Calculated properties

| formula | symmetry | theory | bare intraband plasma frequency ħω_p [eV] | lowest unscreened intraband plasma energy over electric-field directions [eV] | lowest bulk plasmon energy [eV] | width of the transparency window above the plasmon [eV] | quasi-static Q_LSPR (−ε_1/ε_2) at 633 nm | opaque-surface solar absorptance α_sol [%] |
|---|---|---|---|---|---|---|---|---|
| Ca5CuAu2 | Pbam | DFT-r2SCAN | 2.97 | 2.56 | 3.60 | 0.00 | 1.2 | 31 |